Computed values

Al₃CuRu (I4mm), shear strain of +4.5% between the [110] and [001] directions; r²SCAN; average nearest-neighbor distance 2.511 angstrom; shortest center-to-vertex distance in the Ru coordination polyhedron 2.511 angstrom; longest Ru bond length in the first coordination shell 3.123 angstrom
Nb₃Hf₂Te₄ (Cm), shear strain of +1.2% between the [001] and [010] directions; r²SCAN; average nearest-neighbor distance 2.850 angstrom; shortest center-to-vertex distance in the Nb coordination polyhedron 2.839 angstrom; longest Nb bond length in the first coordination shell 3.068 angstrom
Al₅NbTi₆ (Cmmm), +2.4% equibiaxial strain in (010), other strain components zero; r²SCAN; average nearest-neighbor distance 2.745 angstrom; shortest center-to-vertex distance in the Ti coordination polyhedron 2.701 angstrom; longest Ti bond length in the first coordination shell 3.441 angstrom
Cu₂Cr₂SbS₆ (C2/m), up-up-down magnetic order; GGA-PBEsol; average nearest-neighbor distance 2.232 angstrom
TaMnBa₂O₆ (Fm-3m), using the Ba₂YbTaO₆ cell parameters; r²SCAN; average nearest-neighbor distance 2.234 angstrom; mean bond length between the Mn site and its 6 nearest neighbours 2.155 angstrom
KMg2F5 (Immm), on the lattice of KCd2F5; r²SCAN; average nearest-neighbor distance 2.223 angstrom; mean bond length between the Mg site and its 7 nearest neighbours 2.230 angstrom
AlYLu₂O₆ (R-3), using the La₂YAlO₆ cell parameters; r²SCAN; average nearest-neighbor distance 2.062 angstrom; mean bond length between the Lu site and its 6 nearest neighbours 2.293 angstrom
Sn₃Pd₄Au₂ (P-1), using the Au₂Ag₄Sn₃ cell parameters; GGA-PBEsol; average nearest-neighbor distance 2.773 angstrom; Pd-site bond distance averaged over the first neighbor shell 2.986 angstrom
AlSe (I4/mmm), using the InSe cell parameters; GGA-PBEsol; average nearest-neighbor distance 2.520 angstrom; mean bond length between the Al site and its 6 nearest neighbours 2.851 angstrom
pyrochlore Ta₂Ca₂O₇, ε = +1% along [110], all other strain components zero; HSE; average nearest-neighbor distance 2.054 angstrom; shortest center-to-vertex distance in the O coordination polyhedron 1.971 angstrom; longest O bond length in the first coordination shell 2.272 angstrom
LuSeO₃F (P-1), -1.5% equibiaxial strain in (001), other strain components zero; r²SCAN; average nearest-neighbor distance 1.845 angstrom; shortest center-to-vertex distance in the O coordination polyhedron 1.675 angstrom; longest O bond length in the first coordination shell 1.730 angstrom
SbInF₆ (R-3), -2.25% equibiaxial strain in (0001), other strain components zero; r²SCAN; average nearest-neighbor distance 2.099 angstrom; shortest center-to-vertex distance in the F coordination polyhedron 2.087 angstrom; longest F bond length in the first coordination shell 2.187 angstrom
PtPbO₄ (P2/m), using the SnPtO₄ cell parameters; GGA-PBEsol; average nearest-neighbor distance 2.000 angstrom; mean bond length between the Pb site and its 6 nearest neighbours 2.149 angstrom
AuAgLi₂As₄ (P1), using the Li₂AgAuP₄ cell parameters; GGA-PBEsol; average nearest-neighbor distance 2.444 angstrom; As-site bond distance averaged over the first neighbor shell 2.460 angstrom
GaAl₂WHf₂ (C2/m), shear strain of +2.25% between the [001] and [010] directions; r²SCAN; average nearest-neighbor distance 2.758 angstrom; shortest center-to-vertex distance in the W coordination polyhedron 2.638 angstrom; longest W bond length in the first coordination shell 2.668 angstrom
CoRu₃W₄ (I4/mmm), using the Ta₄Ru₃Co cell parameters; r²SCAN; average nearest-neighbor distance 2.612 angstrom; mean bond length between the W site and its 14 nearest neighbours 2.907 angstrom